Calculated properties

Compound & Symmetry & Theory & B$_{0}$ [GPa] \\
\hline
MgZrBi & P4/nmm & r2SCAN meta-GGA & 67 \\
CaLu$_{2}$O$_{4}$ & Cmcm & r2SCAN meta-GGA & 143 \\
FeCoB & Pnma & r2SCAN meta-GGA & 245 \\
Tl$_{2}$PdF$_{6}$ & P-3m1 & r2SCAN meta-GGA & 33 \\
LaSiBi & Cmcm & r2SCAN+rVV10 & 42 \\
SrLa$_{2}$Ni$_{4}$Ga$_{2}$ & C2/m & r2SCAN meta-GGA & 78 \\
Rh2UO6 & P42/mnm & r2SCAN meta-GGA & 224 \\
Cs3W2Cl9 & P63/mmc & r2SCAN+U+rVV10 & 16 \\